Computed values

With PBEsol on rescaled r2SCAN geometries, we obtain for I trapped at a vacancy of O in IrO2 (P42/mnm) (I next to 4 Ir and 6 O) (remark: not checked against measurements; the small cell strains the interstitial, raising its energy) a binding energy of interstitial I to the vacancy (positive if they attract, without zero-point energy) of 4.61 eV and a binding energy of interstitial I to the vacancy (positive if they attract, with zero-point energy from r2SCAN) of 4.61 eV.